Relaxed structures from a DFT study of the reaction Sb2(g) → Sb2* (adsorption of a growth species) on clean GaAs(001)-β2(2×4)

They can include metastable forms and reference structures, such as a clean host or a free molecule. Learned potentials proposed many of the starting structures, and made any amorphous part.

A slab (As56Ga44H24Sb2), relaxed in r2SCAN+rVV10 with the first 56 atoms held:
126
Lattice="15.9741 0 0 0 15.9741 0 0 0 25" pbc="T T F"
H 0.833 0 6
H 3.16 0 6
H 7.154 0 6
H 8.82 0 6
H 11.147 0 6
H 15.141 0 6
H 3.16 3.994 6
H 4.827 3.994 6
H 7.154 3.994 6
H 11.147 3.994 6
H 12.814 3.994 6
H 15.141 3.994 6
H 0.833 7.987 6
H 3.16 7.987 6
H 7.154 7.987 6
H 8.82 7.987 6
H 11.147 7.987 6
H 15.141 7.987 6
H 3.16 11.981 6
H 4.827 11.981 6
H 7.154 11.981 6
H 11.147 11.981 6
H 12.814 11.981 6
H 15.141 11.981 6
As 1.997 0 6.994
As 5.99 0 6.994
As 9.984 0 6.994
As 13.977 0 6.994
As 1.997 3.994 6.994
As 5.99 3.994 6.994
As 9.984 3.994 6.994
As 13.977 3.994 6.994
As 1.997 7.987 6.994
As 5.99 7.987 6.994
As 9.984 7.987 6.994
As 13.977 7.987 6.994
As 1.997 11.981 6.994
As 5.99 11.981 6.994
As 9.984 11.981 6.994
As 13.977 11.981 6.994
Ga 1.997 1.997 8.406
Ga 5.99 1.997 8.406
Ga 9.984 1.997 8.406
Ga 13.977 1.997 8.406
Ga 1.997 5.99 8.406
Ga 5.99 5.99 8.406
Ga 9.984 5.99 8.406
Ga 13.977 5.99 8.406
Ga 1.997 9.984 8.406
Ga 5.99 9.984 8.406
Ga 9.984 9.984 8.406
Ga 13.977 9.984 8.406
Ga 1.997 13.977 8.406
Ga 5.99 13.977 8.406
Ga 9.984 13.977 8.406
Ga 13.977 13.977 8.406
As 11.978 9.986 9.745
As 4.015 2.006 9.811
As 11.976 1.964 9.759
As 0.049 2.05 9.761
As 8.007 2.089 9.807
As 8.001 5.903 9.797
As 4.014 5.981 9.817
As 0.039 10.03 9.788
As 4.014 9.981 9.817
As 8 10.067 9.791
As 8.005 13.899 9.803
As 4.015 13.957 9.813
As 12.039 6.026 9.889
As 15.961 5.959 9.892
As 15.952 13.924 9.911
As 12.053 13.991 9.907
Ga 8.055 0.006 11.062
Ga 8.038 7.984 11.051
Ga 12.313 0.079 11.247
Ga 15.805 0.088 11.188
Ga 11.986 3.927 11.227
Ga 4.08 7.98 11.186
Ga 12.242 8.105 11.222
Ga 15.8 8.057 11.223
Ga 4.087 15.968 11.154
Ga 0.103 3.935 11.301
Ga 4.134 3.992 11.294
Ga 12.191 11.895 11.283
Ga 4.112 11.967 11.296
Ga 8.053 11.978 11.34
Ga 8.061 4.004 11.363
Ga 15.915 11.884 11.375
As 10.143 0 12.422
As 10.094 7.998 12.361
As 14.015 3.277 12.526
As 1.96 7.981 12.506
As 6.104 7.974 12.473
As 1.964 15.969 12.464
As 6.095 15.971 12.466
As 14.074 0.74 12.843
As 2.138 3.987 12.795
As 10.058 4.02 12.795
As 14.004 8.703 12.818
As 14.01 11.273 12.839
As 2.101 11.957 12.777
As 6.08 11.966 12.848
As 10.085 11.978 12.763
As 6.086 4.001 12.854
Ga 2.699 1.83 13.835
Ga 9.503 1.862 13.803
Ga 9.485 9.83 13.793
Ga 2.688 14.105 13.815
Ga 9.479 14.115 13.8
Ga 2.72 6.136 13.859
Ga 2.722 9.831 13.853
Ga 10.118 6.217 14.031
Ga 6.102 1.799 14.095
Ga 6.237 6.196 14.13
Ga 6.143 9.76 14.118
Ga 6.096 14.169 14.095
Sb 14.435 4.693 14.738
Sb 12.627 6.631 15.02
As 4.161 1.241 15.615
As 8.051 1.259 15.6
As 4.232 6.716 15.608
As 8.217 6.697 15.572
As 4.196 9.227 15.624
As 8.105 9.2 15.626
As 4.148 14.706 15.6
As 8.043 14.722 15.603

A slab (As56Ga44H24Sb2), relaxed in r2SCAN+rVV10 with the first 56 atoms held:
126
Lattice="15.9741 0 0 0 15.9741 0 0 0 25" pbc="T T F"
H 0.833 0 6
H 3.16 0 6
H 7.154 0 6
H 8.82 0 6
H 11.147 0 6
H 15.141 0 6
H 3.16 3.994 6
H 4.827 3.994 6
H 7.154 3.994 6
H 11.147 3.994 6
H 12.814 3.994 6
H 15.141 3.994 6
H 0.833 7.987 6
H 3.16 7.987 6
H 7.154 7.987 6
H 8.82 7.987 6
H 11.147 7.987 6
H 15.141 7.987 6
H 3.16 11.981 6
H 4.827 11.981 6
H 7.154 11.981 6
H 11.147 11.981 6
H 12.814 11.981 6
H 15.141 11.981 6
As 1.997 0 6.994
As 5.99 0 6.994
As 9.984 0 6.994
As 13.977 0 6.994
As 1.997 3.994 6.994
As 5.99 3.994 6.994
As 9.984 3.994 6.994
As 13.977 3.994 6.994
As 1.997 7.987 6.994
As 5.99 7.987 6.994
As 9.984 7.987 6.994
As 13.977 7.987 6.994
As 1.997 11.981 6.994
As 5.99 11.981 6.994
As 9.984 11.981 6.994
As 13.977 11.981 6.994
Ga 1.997 1.997 8.406
Ga 5.99 1.997 8.406
Ga 9.984 1.997 8.406
Ga 13.977 1.997 8.406
Ga 1.997 5.99 8.406
Ga 5.99 5.99 8.406
Ga 9.984 5.99 8.406
Ga 13.977 5.99 8.406
Ga 1.997 9.984 8.406
Ga 5.99 9.984 8.406
Ga 9.984 9.984 8.406
Ga 13.977 9.984 8.406
Ga 1.997 13.977 8.406
Ga 5.99 13.977 8.406
Ga 9.984 13.977 8.406
Ga 13.977 13.977 8.406
As 11.969 10.024 9.745
As 4.015 2.009 9.81
As 11.974 1.983 9.759
As 0.047 2.089 9.767
As 8.007 2.071 9.807
As 7.993 5.883 9.785
As 4.013 5.982 9.821
As 4.014 9.984 9.817
As 0.037 10.069 9.795
As 8.003 10.053 9.795
As 8.011 13.871 9.81
As 4.017 13.961 9.813
As 15.953 5.927 9.915
As 12.057 5.973 9.9
As 12.041 14.019 9.873
As 15.968 13.963 9.882
Ga 8.028 7.962 11.038
Ga 8.063 15.957 11.059
Ga 4.09 -0.001 11.157
Ga 12.32 0.09 11.226
Ga 15.794 0.116 11.173
Ga 4.1 7.984 11.183
Ga 12.114 8.083 11.158
Ga 15.963 8.054 11.174
Ga 12.134 3.874 11.324
Ga 4.123 3.991 11.301
Ga 0.009 11.965 11.343
Ga 4.141 11.972 11.293
Ga 12.138 11.966 11.26
Ga 15.925 3.911 11.397
Ga 8.059 3.988 11.361
Ga 8.087 11.945 11.363
As 10.032 7.846 12.381
As 10.152 15.933 12.41
As 1.962 0.015 12.455
As 6.11 7.969 12.479
As 6.101 15.962 12.462
As 2.003 7.997 12.552
As 13.997 8.97 12.591
As 14.074 0.702 12.815
As 14.012 3.262 12.825
As 2.111 3.986 12.783
As 10.059 3.975 12.788
As 14.036 11.461 12.766
As 10.118 11.905 12.789
As 2.13 11.981 12.776
As 6.082 3.991 12.857
As 6.102 11.956 12.852
Ga 2.706 1.844 13.834
Ga 9.498 1.819 13.784
Ga 2.698 14.138 13.809
Ga 9.514 14.066 13.795
Ga 2.729 6.102 13.868
Ga 9.846 9.695 13.936
Ga 2.761 9.872 13.873
Ga 6.113 1.784 14.098
Ga 6.186 6.185 14.132
Ga 6.209 9.757 14.12
Ga 6.108 14.16 14.091
Ga 9.965 6.1 14.173
Sb 12.511 8.64 14.745
Sb 12.577 5.953 14.862
As 4.169 1.241 15.612
As 8.066 1.219 15.595
As 4.204 6.721 15.621
As 8.098 6.695 15.639
As 4.236 9.235 15.627
As 8.159 9.205 15.614
As 4.159 14.708 15.599
As 8.06 14.683 15.591

A slab (As56Ga44H24Sb2), relaxed in r2SCAN+rVV10 with the first 56 atoms held:
126
Lattice="15.9741 0 0 0 15.9741 0 0 0 25" pbc="T T F"
H 0.833 0 6
H 3.16 0 6
H 7.154 0 6
H 8.82 0 6
H 11.147 0 6
H 15.141 0 6
H 3.16 3.994 6
H 4.827 3.994 6
H 7.154 3.994 6
H 11.147 3.994 6
H 12.814 3.994 6
H 15.141 3.994 6
H 0.833 7.987 6
H 3.16 7.987 6
H 7.154 7.987 6
H 8.82 7.987 6
H 11.147 7.987 6
H 15.141 7.987 6
H 3.16 11.981 6
H 4.827 11.981 6
H 7.154 11.981 6
H 11.147 11.981 6
H 12.814 11.981 6
H 15.141 11.981 6
As 1.997 0 6.994
As 5.99 0 6.994
As 9.984 0 6.994
As 13.977 0 6.994
As 1.997 3.994 6.994
As 5.99 3.994 6.994
As 9.984 3.994 6.994
As 13.977 3.994 6.994
As 1.997 7.987 6.994
As 5.99 7.987 6.994
As 9.984 7.987 6.994
As 13.977 7.987 6.994
As 1.997 11.981 6.994
As 5.99 11.981 6.994
As 9.984 11.981 6.994
As 13.977 11.981 6.994
Ga 1.997 1.997 8.406
Ga 5.99 1.997 8.406
Ga 9.984 1.997 8.406
Ga 13.977 1.997 8.406
Ga 1.997 5.99 8.406
Ga 5.99 5.99 8.406
Ga 9.984 5.99 8.406
Ga 13.977 5.99 8.406
Ga 1.997 9.984 8.406
Ga 5.99 9.984 8.406
Ga 9.984 9.984 8.406
Ga 13.977 9.984 8.406
Ga 1.997 13.977 8.406
Ga 5.99 13.977 8.406
Ga 9.984 13.977 8.406
Ga 13.977 13.977 8.406
As 11.97 10.02 9.742
As 4.015 2.009 9.81
As 11.976 1.981 9.757
As 0.048 2.088 9.765
As 8.006 2.071 9.803
As 7.997 5.887 9.789
As 4.013 5.983 9.822
As 4.014 9.986 9.819
As 0.035 10.065 9.799
As 8.003 10.055 9.796
As 8.01 13.873 9.81
As 4.018 13.961 9.813
As 15.951 5.928 9.919
As 12.053 5.967 9.894
As 12.042 14.02 9.876
As 15.966 13.962 9.886
Ga 8.028 7.966 11.043
Ga 12.115 8.074 11.147
Ga 8.063 15.96 11.058
Ga 4.091 -0.001 11.157
Ga 12.322 0.093 11.228
Ga 15.796 0.119 11.175
Ga 4.099 7.985 11.184
Ga 15.961 8.053 11.184
Ga 12.139 3.87 11.321
Ga 4.125 3.991 11.302
Ga 0.006 11.961 11.345
Ga 4.14 11.974 11.296
Ga 12.131 11.963 11.257
Ga 15.927 3.907 11.395
Ga 8.063 3.985 11.354
Ga 8.086 11.949 11.363
As 10.047 7.884 12.374
As 10.153 15.944 12.41
As 1.964 0.015 12.457
As 6.111 7.974 12.481
As 6.102 15.964 12.462
As 2.003 7.997 12.561
As 13.965 8.951 12.604
As 14.074 0.718 12.82
As 14.019 3.267 12.828
As 2.114 3.987 12.784
As 10.061 3.979 12.773
As 14.027 11.446 12.76
As 10.115 11.915 12.789
As 2.129 11.98 12.78
As 6.087 3.991 12.852
As 6.103 11.958 12.854
Ga 2.709 1.845 13.835
Ga 9.5 1.831 13.783
Ga 2.7 14.139 13.811
Ga 9.515 14.078 13.793
Ga 2.74 6.1 13.87
Ga 9.864 9.711 13.949
Ga 2.769 9.873 13.877
Ga 6.114 1.787 14.097
Ga 9.978 6.119 14.106
Ga 6.201 6.185 14.127
Ga 6.222 9.76 14.124
Ga 6.111 14.164 14.092
Sb 12.586 8.83 14.864
Sb 12.506 6.072 15.025
As 4.171 1.243 15.613
As 8.067 1.229 15.594
As 4.22 6.72 15.621
As 8.128 6.692 15.616
As 4.246 9.234 15.63
As 8.172 9.201 15.622
As 4.162 14.71 15.6
As 8.064 14.693 15.591

A slab (As56Ga44H24Sb2), relaxed in r2SCAN+rVV10 with the first 56 atoms held:
126
Lattice="15.9741 0 0 0 15.9741 0 0 0 25" pbc="T T F"
H 0.833 0 6
H 3.16 0 6
H 7.154 0 6
H 8.82 0 6
H 11.147 0 6
H 15.141 0 6
H 3.16 3.994 6
H 4.827 3.994 6
H 7.154 3.994 6
H 11.147 3.994 6
H 12.814 3.994 6
H 15.141 3.994 6
H 0.833 7.987 6
H 3.16 7.987 6
H 7.154 7.987 6
H 8.82 7.987 6
H 11.147 7.987 6
H 15.141 7.987 6
H 3.16 11.981 6
H 4.827 11.981 6
H 7.154 11.981 6
H 11.147 11.981 6
H 12.814 11.981 6
H 15.141 11.981 6
As 1.997 0 6.994
As 5.99 0 6.994
As 9.984 0 6.994
As 13.977 0 6.994
As 1.997 3.994 6.994
As 5.99 3.994 6.994
As 9.984 3.994 6.994
As 13.977 3.994 6.994
As 1.997 7.987 6.994
As 5.99 7.987 6.994
As 9.984 7.987 6.994
As 13.977 7.987 6.994
As 1.997 11.981 6.994
As 5.99 11.981 6.994
As 9.984 11.981 6.994
As 13.977 11.981 6.994
Ga 1.997 1.997 8.406
Ga 5.99 1.997 8.406
Ga 9.984 1.997 8.406
Ga 13.977 1.997 8.406
Ga 1.997 5.99 8.406
Ga 5.99 5.99 8.406
Ga 9.984 5.99 8.406
Ga 13.977 5.99 8.406
Ga 1.997 9.984 8.406
Ga 5.99 9.984 8.406
Ga 9.984 9.984 8.406
Ga 13.977 9.984 8.406
Ga 1.997 13.977 8.406
Ga 5.99 13.977 8.406
Ga 9.984 13.977 8.406
Ga 13.977 13.977 8.406
As 4.016 2.009 9.811
As 11.977 1.965 9.757
As 0.049 2.083 9.761
As 8.007 2.067 9.802
As 8.003 5.905 9.797
As 4.014 5.987 9.821
As 4.012 9.99 9.821
As 11.966 9.968 9.751
As 0.033 10.053 9.81
As 8.002 10.068 9.799
As 8.01 13.874 9.814
As 4.016 13.961 9.815
As 15.954 5.933 9.913
As 12.049 5.956 9.879
As 12.042 14.025 9.878
As 15.97 13.977 9.881
Ga 8.039 7.988 11.055
Ga 8.067 15.959 11.067
Ga 4.095 0 11.158
Ga 12.326 0.094 11.246
Ga 15.803 0.126 11.184
Ga 4.093 7.989 11.187
Ga 12.167 8.02 11.176
Ga 15.889 8.043 11.222
Ga 11.962 11.951 11.225
Ga 12.197 3.872 11.281
Ga 4.124 3.995 11.296
Ga 8.063 3.986 11.338
Ga 0.119 11.98 11.323
Ga 4.139 11.977 11.305
Ga 15.935 3.908 11.377
Ga 8.077 11.957 11.382
As 10.156 -0.001 12.421
As 10.082 8.002 12.393
As 1.97 0.018 12.462
As 1.988 8.003 12.545
As 6.109 7.993 12.483
As 14.006 11.379 12.538
As 6.104 15.966 12.467
As 13.927 8.857 12.688
As 14.083 0.73 12.831
As 14.04 3.269 12.823
As 2.116 3.991 12.779
As 6.091 3.993 12.848
As 10.097 3.967 12.761
As 10.07 11.915 12.826
As 2.145 11.98 12.818
As 6.093 11.962 12.864
Ga 9.484 1.839 13.816
Ga 2.709 1.853 13.836
Ga 9.501 6.122 13.777
Ga 9.55 14.093 13.799
Ga 2.697 14.152 13.833
Ga 2.73 6.115 13.856
Ga 2.737 9.852 13.91
Ga 6.11 1.789 14.102
Ga 6.152 6.194 14.115
Ga 10.178 9.732 14.121
Ga 6.252 9.767 14.144
Ga 6.117 14.167 14.1
Sb 14.058 11.705 15.11
Sb 12.665 9.281 15.179
As 8.051 1.228 15.617
As 4.168 1.254 15.618
As 4.204 6.723 15.625
As 8.116 6.736 15.616
As 4.254 9.236 15.634
As 8.217 9.241 15.594
As 4.168 14.72 15.613
As 8.074 14.692 15.591

A slab (As56Ga44H24Sb2), relaxed in r2SCAN+rVV10 with the first 56 atoms held:
126
Lattice="15.9741 0 0 0 15.9741 0 0 0 25" pbc="T T F"
H 0.833 0 6
H 3.16 0 6
H 7.154 0 6
H 8.82 0 6
H 11.147 0 6
H 15.141 0 6
H 3.16 3.994 6
H 4.827 3.994 6
H 7.154 3.994 6
H 11.147 3.994 6
H 12.814 3.994 6
H 15.141 3.994 6
H 0.833 7.987 6
H 3.16 7.987 6
H 7.154 7.987 6
H 8.82 7.987 6
H 11.147 7.987 6
H 15.141 7.987 6
H 3.16 11.981 6
H 4.827 11.981 6
H 7.154 11.981 6
H 11.147 11.981 6
H 12.814 11.981 6
H 15.141 11.981 6
As 1.997 0 6.994
As 5.99 0 6.994
As 9.984 0 6.994
As 13.977 0 6.994
As 1.997 3.994 6.994
As 5.99 3.994 6.994
As 9.984 3.994 6.994
As 13.977 3.994 6.994
As 1.997 7.987 6.994
As 5.99 7.987 6.994
As 9.984 7.987 6.994
As 13.977 7.987 6.994
As 1.997 11.981 6.994
As 5.99 11.981 6.994
As 9.984 11.981 6.994
As 13.977 11.981 6.994
Ga 1.997 1.997 8.406
Ga 5.99 1.997 8.406
Ga 9.984 1.997 8.406
Ga 13.977 1.997 8.406
Ga 1.997 5.99 8.406
Ga 5.99 5.99 8.406
Ga 9.984 5.99 8.406
Ga 13.977 5.99 8.406
Ga 1.997 9.984 8.406
Ga 5.99 9.984 8.406
Ga 9.984 9.984 8.406
Ga 13.977 9.984 8.406
Ga 1.997 13.977 8.406
Ga 5.99 13.977 8.406
Ga 9.984 13.977 8.406
Ga 13.977 13.977 8.406
As 11.967 9.95 9.749
As 4.016 2.016 9.812
As 11.977 1.958 9.757
As 0.049 2.064 9.763
As 8.006 2.092 9.801
As 8.012 5.937 9.814
As 4.018 5.991 9.82
As 4.012 9.993 9.821
As 0.031 10.071 9.808
As 8.004 10.071 9.802
As 8.001 13.904 9.799
As 4.013 13.964 9.817
As -0.002 5.893 9.877
As 12.041 5.916 9.866
As 15.949 13.936 9.918
As 12.046 13.997 9.887
Ga 8.057 0.011 11.06
Ga 8.074 8.014 11.106
Ga 12.101 7.971 11.139
Ga 15.969 8.008 11.106
Ga 4.088 0.005 11.156
Ga 12.328 0.08 11.235
Ga 15.793 0.104 11.18
Ga 4.112 7.992 11.185
Ga 12.195 3.856 11.299
Ga 4.129 4.002 11.299
Ga 8.071 4.011 11.345
Ga 12 11.909 11.251
Ga 4.119 11.98 11.306
Ga 8.028 11.989 11.342
Ga 15.942 3.889 11.379
Ga 0.043 11.935 11.438
As 10.149 0.042 12.407
As 1.963 0.016 12.46
As 6.097 0.009 12.465
As 2.003 7.996 12.519
As 6.119 8.007 12.495
As 10.119 8.059 12.476
As 14.033 8.566 12.514
As 13.881 11.078 12.694
As 14.079 0.725 12.825
As 14.045 3.265 12.833
As 2.117 3.993 12.779
As 10.101 4.001 12.774
As 2.136 11.973 12.841
As 10.015 11.976 12.758
As 6.096 4.012 12.853
As 6.074 11.974 12.861
Ga 2.702 1.854 13.833
Ga 9.481 1.872 13.819
Ga 9.552 6.157 13.828
Ga 9.502 14.139 13.754
Ga 2.697 14.156 13.835
Ga 2.722 6.121 13.858
Ga 2.724 9.828 13.914
Ga 6.104 1.806 14.099
Ga 6.161 6.212 14.132
Ga 10.186 9.873 14.139
Ga 6.105 14.181 14.093
Ga 6.247 9.784 14.153
Sb 14.202 8.143 15.062
Sb 12.656 10.474 15.188
As 8.044 1.246 15.613
As 4.162 1.265 15.616
As 4.199 6.719 15.63
As 8.123 6.782 15.634
As 4.246 9.232 15.641
As 8.226 9.291 15.603
As 4.165 14.733 15.614
As 8.067 14.711 15.578

A slab (As56Ga44H24Sb2), relaxed in r2SCAN+rVV10 with the first 56 atoms held:
126
Lattice="15.9741 0 0 0 15.9741 0 0 0 25" pbc="T T F"
H 0.833 0 6
H 3.16 0 6
H 7.154 0 6
H 8.82 0 6
H 11.147 0 6
H 15.141 0 6
H 3.16 3.994 6
H 4.827 3.994 6
H 7.154 3.994 6
H 11.147 3.994 6
H 12.814 3.994 6
H 15.141 3.994 6
H 0.833 7.987 6
H 3.16 7.987 6
H 7.154 7.987 6
H 8.82 7.987 6
H 11.147 7.987 6
H 15.141 7.987 6
H 3.16 11.981 6
H 4.827 11.981 6
H 7.154 11.981 6
H 11.147 11.981 6
H 12.814 11.981 6
H 15.141 11.981 6
As 1.997 0 6.994
As 5.99 0 6.994
As 9.984 0 6.994
As 13.977 0 6.994
As 1.997 3.994 6.994
As 5.99 3.994 6.994
As 9.984 3.994 6.994
As 13.977 3.994 6.994
As 1.997 7.987 6.994
As 5.99 7.987 6.994
As 9.984 7.987 6.994
As 13.977 7.987 6.994
As 1.997 11.981 6.994
As 5.99 11.981 6.994
As 9.984 11.981 6.994
As 13.977 11.981 6.994
Ga 1.997 1.997 8.406
Ga 5.99 1.997 8.406
Ga 9.984 1.997 8.406
Ga 13.977 1.997 8.406
Ga 1.997 5.99 8.406
Ga 5.99 5.99 8.406
Ga 9.984 5.99 8.406
Ga 13.977 5.99 8.406
Ga 1.997 9.984 8.406
Ga 5.99 9.984 8.406
Ga 9.984 9.984 8.406
Ga 13.977 9.984 8.406
Ga 1.997 13.977 8.406
Ga 5.99 13.977 8.406
Ga 9.984 13.977 8.406
Ga 13.977 13.977 8.406
As 11.973 9.999 9.708
As 0.052 2.038 9.765
As 4.02 2.022 9.813
As 11.984 1.959 9.753
As 8.018 2.14 9.814
As 8.008 5.938 9.801
As 12.031 5.894 9.844
As 4.017 5.994 9.823
As 0.015 10.006 9.842
As 4.011 9.984 9.832
As 7.994 10.098 9.779
As 8.002 13.94 9.798
As 4.014 13.97 9.818
As -0.001 5.855 9.88
As 15.939 13.898 9.943
As 12.063 13.98 9.912
Ga 8.019 8.028 11.049
Ga 12.015 7.998 11.013
Ga 8.072 0.055 11.054
Ga 4.103 0.013 11.159
Ga 12.338 0.083 11.235
Ga 15.798 0.083 11.196
Ga 0 7.933 11.153
Ga 4.105 7.983 11.21
Ga 12.166 3.839 11.328
Ga 4.173 4.008 11.307
Ga 12.002 11.884 11.287
Ga 4.134 11.983 11.301
Ga 8.022 12.015 11.314
Ga 15.968 3.858 11.39
Ga 8.15 4.064 11.392
Ga 0.095 11.861 11.455
As 10.043 8.151 12.334
As 10.164 0.111 12.402
As 1.978 0.014 12.466
As 6.115 0.033 12.463
As 6.124 8.008 12.496
As 13.91 8.427 12.462
As 2.002 7.964 12.58
As 10.002 12.054 12.743
As 14.086 0.723 12.835
As 14.062 3.262 12.829
As 2.157 3.99 12.784
As 10.178 4.149 12.828
As 13.839 10.914 12.788
As 6.147 4.041 12.857
As 2.164 11.963 12.871
As 6.089 11.993 12.861
Ga 2.733 1.852 13.834
Ga 9.555 1.986 13.805
Ga 2.722 14.167 13.848
Ga 9.518 14.223 13.756
Ga 2.826 6.091 13.882
Ga 2.794 9.817 13.915
Ga 10.298 6.453 14.042
Ga 10.042 9.936 14.016
Ga 6.138 1.84 14.09
Ga 6.359 6.233 14.148
Ga 6.268 9.792 14.141
Ga 6.137 14.208 14.09
Sb 12.988 7.328 14.767
Sb 12.499 10.161 15.128
As 4.198 1.275 15.614
As 8.09 1.313 15.584
As 4.333 6.711 15.62
As 8.357 6.811 15.575
As 4.295 9.226 15.647
As 8.244 9.32 15.59
As 4.201 14.742 15.619
As 8.093 14.776 15.583

A slab (As56Ga44H24Sb2), relaxed in r2SCAN+rVV10 with the first 56 atoms held:
126
Lattice="15.9741 0 0 0 15.9741 0 0 0 25" pbc="T T F"
H 0.833 0 6
H 3.16 0 6
H 7.154 0 6
H 8.82 0 6
H 11.147 0 6
H 15.141 0 6
H 3.16 3.994 6
H 4.827 3.994 6
H 7.154 3.994 6
H 11.147 3.994 6
H 12.814 3.994 6
H 15.141 3.994 6
H 0.833 7.987 6
H 3.16 7.987 6
H 7.154 7.987 6
H 8.82 7.987 6
H 11.147 7.987 6
H 15.141 7.987 6
H 3.16 11.981 6
H 4.827 11.981 6
H 7.154 11.981 6
H 11.147 11.981 6
H 12.814 11.981 6
H 15.141 11.981 6
As 1.997 0 6.994
As 5.99 0 6.994
As 9.984 0 6.994
As 13.977 0 6.994
As 1.997 3.994 6.994
As 5.99 3.994 6.994
As 9.984 3.994 6.994
As 13.977 3.994 6.994
As 1.997 7.987 6.994
As 5.99 7.987 6.994
As 9.984 7.987 6.994
As 13.977 7.987 6.994
As 1.997 11.981 6.994
As 5.99 11.981 6.994
As 9.984 11.981 6.994
As 13.977 11.981 6.994
Ga 1.997 1.997 8.406
Ga 5.99 1.997 8.406
Ga 9.984 1.997 8.406
Ga 13.977 1.997 8.406
Ga 1.997 5.99 8.406
Ga 5.99 5.99 8.406
Ga 9.984 5.99 8.406
Ga 13.977 5.99 8.406
Ga 1.997 9.984 8.406
Ga 5.99 9.984 8.406
Ga 9.984 9.984 8.406
Ga 13.977 9.984 8.406
Ga 1.997 13.977 8.406
Ga 5.99 13.977 8.406
Ga 9.984 13.977 8.406
Ga 13.977 13.977 8.406
As 4.014 2.006 9.809
As 11.974 1.966 9.761
As 0.047 2.076 9.76
As 8.006 2.077 9.806
As 8.004 5.919 9.809
As 4.012 5.978 9.813
As 4.012 9.991 9.813
As 11.968 9.983 9.762
As 0.047 10.075 9.764
As 8.004 10.07 9.803
As 8.009 13.877 9.817
As 4.014 13.964 9.81
As 15.957 5.921 9.896
As 12.044 5.952 9.891
As 15.957 13.946 9.896
As 12.046 13.99 9.899
Ga 8.044 8.002 11.081
Ga 15.937 8.063 11.114
Ga 8.059 15.966 11.066
Ga 12.324 0.08 11.234
Ga 15.791 0.108 11.169
Ga 4.088 7.982 11.164
Ga 12.101 8.026 11.173
Ga 4.085 15.972 11.156
Ga 12.184 3.869 11.3
Ga 4.113 3.989 11.291
Ga 8.056 3.998 11.349
Ga 12.121 11.916 11.301
Ga 4.12 11.979 11.292
Ga 15.927 3.901 11.374
Ga 15.942 11.929 11.357
Ga 8.077 11.957 11.384
As 10.149 0.009 12.421
As 1.957 0.01 12.452
As 1.978 7.999 12.503
As 6.084 7.985 12.478
As 10.068 8.042 12.466
As 14.027 8.812 12.519
As 6.094 15.968 12.465
As 14.077 0.727 12.82
As 14.036 3.266 12.83
As 2.101 3.982 12.768
As 6.071 3.993 12.849
As 10.082 3.991 12.786
As 14.019 11.313 12.804
As 10.086 11.931 12.822
As 2.102 11.979 12.768
As 6.071 11.965 12.851
Ga 2.691 1.843 13.83
Ga 9.469 1.849 13.818
Ga 2.682 6.114 13.837
Ga 9.493 6.147 13.835
Ga 2.682 14.131 13.808
Ga 9.512 14.106 13.793
Ga 2.694 9.861 13.862
Ga 6.089 1.788 14.101
Ga 6.1 6.192 14.117
Ga 6.122 9.771 14.125
Ga 6.093 14.165 14.094
Ga 9.957 9.807 14.172
Sb 13.952 7.947 14.996
As 4.147 1.244 15.614
As 8.031 1.236 15.616
As 4.137 6.725 15.616
As 8.037 6.744 15.636
As 4.146 9.237 15.626
As 8.026 9.253 15.617
As 4.143 14.71 15.599
As 8.049 14.7 15.591
Sb 11.801 9.114 15.996
